First-principles data

oxygen interstitial (O_i) in a-InGaZnO4 quenched at a rate of 270 K/ps, charge 0, as a peroxide ion, with O bonded to In at 2.18 Å, In at 2.21 Å, and O bonded to In at 2.11 Å by r2SCAN (remark: a learned potential made the glass) -> O–O bond length 1.488 angstrom, highest harmonic vibrational frequency of the defect atoms (host fixed) 861 1/cm, mean QTAIM charge of those O atoms -0.72 e
the gas-phase reaction InH2Cl → InHCl + H by r2SCAN-D4//PBE0-D3(BJ) (remark: not checked against measurements) -> reaction enthalpy for bond cleavage at 298 K 277.0 kJ mol⁻¹
CH2CHC adsorbed on Si-terminated ZrSi2(021) (axes c < a < b) by optB88-vdW//rev-vdW-DF2 (remark: the same calculation in rev-vdW-DF2 missed its lab check) -> E_form using CH4 gas and H2 gas as references 2.82 eV
low-cristobalite SiO2(101) carrying 4.9 single silanol (≡Si–OH) sites per nm², etch step (*O)Si(OH)3 + H3PO4(g) → *OH + Si(OH)3(OPO(OH)2)(g) (H3PO4 breaking the last Si-O back bond; once the site has reacted with 2 H2O), 1.63 nm² cell by transition-state theory on RPBE//r2SCAN+rVV10 (remark: r2SCAN+rVV10 missed its lab check on barriers) -> log10 reaction rate (s⁻¹ per free site, from gas, 1 Torr, 250 °C) -17.6, log10 reaction rate (s⁻¹ per free site, from gas, 1 Torr, 600 °C) -10.9, log10 of the rate constant in s⁻¹ for passage from the adsorbed state through the TS at 25 °C -23.7, log10 of the rate constant in s⁻¹ for passage from the adsorbed state through the TS at 250 °C -8.4, log10 of the rate constant in s⁻¹ for passage from the adsorbed state through the TS at 600 °C -0.2
OSiO adsorbed on the Rh (211) facet by optB88-vdW//rev-vdW-DF2 (remark: the same calculation in rev-vdW-DF2 missed its lab check) -> ΔEf (vs. H2O(g), SiH4(g), H2(g)) -2.81 eV
gaseous InCl3(OMe2) by PBE0-D3(BJ) -> dipole moment 5.16 D, orbital energy of the HOMO -8.83 eV, calculated HOMO-LUMO energy gap 6.96 eV, ZPE 224.4 kJ mol⁻¹, standard absolute molar entropy, 298 K 454 J/(mol K), strongest infrared absorption peak, harmonic wavenumber 927 1/cm
NiSi [Pnma, #62], jump of one matrix silicon atom into an adjacent vacant silicon site, 2.64 Å jump with fractional vector -0.36, -0.5, -0.17 by RPBE + a wind-force scattering model (remark: the same calculation in r2SCAN missed its lab check; its sign is often wrong in transition metals) -> electron-wind parameter K = ρZ_wind for I ∥ jump vector, counted negative when the wind drives the atom along the electron flow -76 micro-ohm cm
m-HfO2, complex formed by hafnium-site tin and an oxygen vacancy, charge +2, on the O site with 3 Hf at 2.04 to 2.14 Å, atom: O with 3 Hf at 2.08 to 2.41 Å and 1 Sn at 2.13 Å, 2.1 Å from the defect by r2SCAN -> net Bader charge on O in the ground state -1.34 e, change in O Bader charge relative to the perfect crystal 0.01 e
beta-Si3N4, hydrogen interstitial, charge -1, Cs symmetry, local vibrational mode: the 2nd highest of 3 by HSE06 at r2SCAN's lattice -> harmonic vibrational wavenumber 1791 1/cm
cyclo[CH2CH2CH2CH2CH2CH2] adsorbed on Ru/Si-terminated CsCl-type RuSi(110) by r2SCAN+rVV10//rev-vdW-DF2 (remark: the same calculation in rev-vdW-DF2 missed its lab check) -> energy of adsorption (negative = exothermic) -0.65 eV, E_form using CH4 gas and H2 gas as references 3.70 eV
tetragonal (P42/nmc) HfO2 with Ce on 6.25% of the cation sites, the dopants occupying adjacent cation planes in turn, normal to the b axis of the polar phase, stress-free, Hf30Ce2O64 cell by r2SCAN+rVV10 (remark: not checked against measurements) -> tr(ε∞)/3 4.91
the aqueous equilibrium [MoF(OH)3(H2O)2] + HF ⇌ [MoF2(OH)2(H2O)2] + H2O by LC-ωPBE-D3(BJ)/SMD//B3LYP-D4 with no outer waters (remark: not checked against measurements, and ωB97M-V/SMD's mean absolute error on binding constants is 8.1 log units) -> log10(Keq) at T = 25 °C 8.2